formula; system; functional; remark; EA [eV]
In2TeSe; two-dimensional (2D) nanosheet; HSEsol; doubtful; 4.1
cadmium dichloride; two-dimensional (2D) nanosheet; DFT (PBEsol); -; 3.9
indium(II) telluride; two-dimensional (2D) nanosheet, under an in-plane biaxial strain of -1%; DFT (PBE); -; 3.9
Mo3S4Se2; two-dimensional (2D) nanosheet; hybrid DFT (HSE06); -; 3.8